compound, symmetry, case, functional, remark, result
BaSrCuO3, "Pmmm, orthorhombic", 1 + 1 superlattice, r2SCAN, doubtful, maximum spin magnetic moment on a single atom 0.154 μ_B
NiPtAl4, "P4/mmm, tetragonal", 1 + 1 superlattice, RPA@r2SCAN, -, ΔEf -0.65 eV/atom
ordered AlAs0.5P0.5, "P-3m1, trigonal", 2 + 2 superlattice, HSE06, -, calculated energy band gap 0.00 eV
KCuC2, "P42/mmc, tetragonal", -, HSE06, -, median photon energy of the optical transitions 6.819 eV
AgAsSe, "Pnma, orthorhombic", -, PBEsol, -, V/N 24.9 Å^3/atom
V6RhGa, "Pm-3, cubic", -, LDA (VWN), -, calculated energy band gap 0.00 eV
Th2SnPbS6, Pm, 1 + 1 superlattice, HSE06, -, ρ 6.437 g/cm^3; mean nearest-neighbour distance 2.771 Å; lattice constant a 8.073 Å; lattice parameter b 3.997 Å; c 8.536 Å; interaxial angle β in the conventional cell 113.1 °
WB4, Immm, -, PET-OMat-S (machine-learned potential), -, GH 197.3 GPa; VRH Young's modulus 475.4 GPa; Γ-point frequency of the computational cell's topmost phonon branch 847.0 1/cm; VRH Poisson's ratio 0.205; polycrystalline longitudinal sound velocity 7.782 km s⁻¹; polycrystalline shear wave velocity 4.740 km s⁻¹